Simulation summary

formula & symmetry & case & method & remark & result \\
\hline
amidinate-anion loss channel Mn(OH)(Me-amd) + e⁻ → Mn(OH) + Me-amd⁻ for the isolated molecule & - & Me-amd: N,N'-dimethylacetamidinato & r2SCAN-D4//ωB97X-D3(BJ) & not checked against measurements & E$_{th}$ (thermochemical, 0 K) 2.02 eV \\
a-In–Ga–Zn–O with cation ratio In:Ga:Zn = 4:1:1 & - & In atom (neighbours O at 2.13, 2.14, 2.14, 2.17 and 2.21 Å; nearest metal In at 3.00 Å; 2.62 Å from the defect) at an O vacancy holding one H (charge 0; as H on metal; the missing O was bonded to 3 In; nearest metals Ga at 2.0 Å, In at 2.3 Å, In at 2.3 Å, In at 2.6 Å and In at 3.7 Å) & HSE06 on r2SCAN geometries & a learned potential made the glass; the structure isn't a minimum in HSE06; it may ionize in a larger cell; this form is never the stable one in HSE06 & spin-up minus spin-down s-electron count in the atomic PAW sphere 0.005 electrons; on-site p spin magnetisation within the PAW radius 0.006 electrons; n$_d$↑ − n$_d$↓ in the atom's PAW sphere 0.003 electrons \\
corundum (aluminum oxide) & - & Si replacing Al complexed with Ga replacing Al, charge 0, spin 1/2, about C3 symmetry, nucleus: Al with 6 O at 1.83 to 2.00 Å, 3.77 Å from the atom with the most spin, mean of 3 alike & HSE06 & this charge is never the stable one; the sign means little, as η is near 1 & ²⁷Al quadrupolar coupling constant -3.27 MHz; quadrupolar asymmetry parameter η$_Q$ 0.95 \\
rutile stannic oxide & - & Mn replacing Sn, net spin 4 μB at charge +1 and 3 μB at charge 0 & DD-r2SCAN + one-dimensional multiphonon theory with HSE06 coupling & from an extrapolated curve; near or past the s-wave limit, so it only shows fast capture; such values missed their lab check badly, and real capture can be far faster & direct multiphonon-emission cross section for valence-band hole capture at room temperature, q = 0 9.8e-14 cm² \\
reaction N2H4* → 2 NH2* on Ru(0001) precovered with 1.3 dmpd per nm² & - & 1.59 nm² cell, dmpd: 2,4-dimethylpentadienyl & RPBE//rev-vdW-DF2 & any barrier to entering the layer is left out & transition-state energy relative to the gas-phase reactant -0.17 eV \\
bare (110) surface of NiAl & - & ordered monolayer of the thiol C8H18S (R-SH → RS* + ½ H2, R = octyl) & BEEF-vdW on rev-vdW-DF2 geometries & not checked against measurements; a small difference, which magnifies errors & ΔE$_{rxn}$ per additional molecule for a coverage change from 3.46 to 4.33 nm⁻² (exothermic if negative) -0.9 eV \\
clean (10-10) surface of AlN & - & N atom (in C6H18N3Ti; bonded to 2 C and Ti) of the adsorbed product of the step Ti(NMe2)4 → Ti(NMe2)3* + NMe2*, coverage 1.08 per nm² & PBEsol ΔSCF on r2SCAN+rVV10 geometries & not checked against measurements; the product may have lower forms & N 1s BE shift (ref. N bonded to 2 C and Ti in TDMAT gas) 0.14 eV \\
RuSi (ruthenium monosilicide) & Pm-3m & free-standing [111] nanowire (d = 0.87 nm), 24 atoms per repeat, as Ru12Si12, 300 K, current along the wire & PBEsol + non-self-consistent spin-orbit coupling on rescaled r2SCAN geometries & not checked against measurements & G$_{ball}$ 6.87 G₀; ballistic Landauer conductance per cross-sectional area G/A 0.907 ×10¹⁵ S/m²; specific ballistic conductance (G/A) divided by its bulk value 2.09; σ/σ$_{bulk}$ (same constant τ) 0.694 \\
W$_2$C (tungsten semicarbide) & P-31m & O bound to the C vacancy, the lowest of the inequivalent C sites, O next to 4 W and 2 C & r2SCAN & - & ħω_min of the three O normal modes (frozen host) 72 meV; second-lowest of the three local vibrational mode energies of O (host atoms fixed) 74 meV; highest of the three localised-mode energies of oxygen (frozen host) 89 meV \\
a free-standing (101) film of 8 cation layers cut from monoclinic (P21/c) ZrO2 & - & with 2 H2O taken up on each face per 42 Å² cell & PBEsol on r2SCAN+rVV10 geometries & not checked against measurements; sensitive to the arrangement of H & absolute electrostatic potential energy difference between the vacuum regions on either side of the slab 0.00 eV \\
β-ZrF$_4$(100) with one ZrF$_4$ adunit & - & ligand transfer F* + SiCl4 → Cl* + SiFCl3, which hands Cl to the added Zr atom (originally bonded to 6 F; already with 1 Cl in place of as many F), 1.54 nm² cell & transition-state theory on r2SCAN+rVV10 & this method missed its lab check on barriers & common logarithm of the reaction frequency per free site in s⁻¹ at 150 °C, gas supplied at 1 Torr -2.5; common logarithm of the reaction frequency per free site in s⁻¹ at 250 °C, gas supplied at 1 Torr -2.0; common logarithm of the reaction frequency per free site in s⁻¹ at 350 °C, gas supplied at 1 Torr -1.7; lg(k/s⁻¹) at 150 °C, reactant already adsorbed 2.5; lg(k/s⁻¹) at 250 °C, reactant already adsorbed 4.2; lg(k/s⁻¹) at 350 °C, reactant already adsorbed 5.3 \\
bare Ir(111) surface & - & C atom (in C7H9Ru; bonded to 2 H and 2 C) of the adsorbed product of the step Ru(EtCp)2 → Ru(EtCp)* + EtCp*, coverage 0.98 per nm² & r2SCAN ΔSCF on r2SCAN+rVV10 geometries & not checked against measurements; the product may have lower forms & core-level C 1s binding-energy shift (relative to C bonded to 2 H and 2 C in gaseous Ru(EtCp)2, after adding the adsorbate-free surface's work function) -0.05 eV; initial-state part of the C 1s shift (relative to C bonded to 2 H and 2 C in gaseous Ru(EtCp)2, after adding the adsorbate-free surface's work function) 1.82 eV; final-state (screening) part of the C 1s shift (relative to C bonded to 2 H and 2 C in gaseous Ru(EtCp)2, after adding the adsorbate-free surface's work function) -1.87 eV \\
amorphous Ga-Zn mixed oxide with a molar Ga-to-Zn ratio of 1:2 & - & O atom (bonded to 1 Ga and 3 Zn at 1.85 to 2.07 Å), defect-free, quenched sample 4 & LAK on r2SCAN geometries & such values missed their lab check; a learned potential made the glass & ¹⁷O quadrupole coupling C_Q (eQV_zz/h) 2.43 MHz \\
N-on-O substitutional defect near the amorphous HfO$_2$/amorphous In$_3$GaZn$_2$O$_8$ heterointerface & - & 2.6 Å into the amorphous In3GaZn2O8 from interface 1, at a site bonded to 3 In + 1 Zn, Fermi level at the VBM of amorphous In3GaZn2O8, against N2 molecules and O2 molecules & HISS & one site in one model; includes a wider rearrangement of the stack; not converged with the cell's size; its depth differs with its charge; not checked against measurements & ΔE$_f$, charge state +5 -6.60 eV; ΔE$_f$, charge state +4 -4.41 eV; ΔE$_f$, charge state +3 -1.76 eV \\
the reaction SiH4* + F* → SiH3* + HF* on Mo(321) precovered with 10.8 F per nm² & - & 1.11 nm² cell & harmonic transition-state theory on r2SCAN+rVV10//rev-vdW-DF2 & the same calculation in rev-vdW-DF2 missed its lab check on clean surfaces' barriers; the layer rearranges into a higher form than its reference, and a lower one may exist; an adsorbed state may be short-lived; it may split as it lands & log10 of the forward rate coefficient in s⁻¹ per surface site at 200 °C, for unit coverages of the reactants -3.0; log10 of the forward rate coefficient in s⁻¹ per surface site at 300 °C, for unit coverages of the reactants 0.0; log10 of the forward rate coefficient in s⁻¹ per surface site at 400 °C, for unit coverages of the reactants 2.1 \\
diffusion of the pair of substitutional Cu and a vacancy on Ti sites along the Σ5 (210)[001] symmetric tilt grain boundary in rock-salt TiN & - & - & r2SCAN & not checked against measurements; may depend on the cell's width & migration barrier along [1-20] 3.26 eV; lowest-direction migration energy relative to bulk -0.08 eV; migration barrier in the easiest direction minus the bulk's, plus the segregation energy -1.27 eV \\